Compound; System; Functional; Remark; Log10 of the prefactor of the reaction from the adsorbed state in s⁻¹ (250 °C); Log10 of the rate constant of the reaction from the adsorbed state in s⁻¹ (250 °C)
bare Ru(0001) surface; "reaction [C4H9S]* + Hf(MeCp)2Me(OMe) → Me* + [C4H9S]Hf(MeCp)2(OMe) (Hf(MeCp)2Me(OMe) = methoxo(methyl)bis(methylcyclopentadienyl)hafnium) at a full inhibitor layer of butanethiol (bound by BuSH → C4H9S* + ½ H2; 5.7 per nm²), less one molecule per cell,, 1.57 nm² cell, gas at 10 Pa"; transition-state theory on r2SCAN+rVV10; "not checked against measurements; from a constrained structure, not a true saddle; with estimated vibrations"; 10.5; -25.0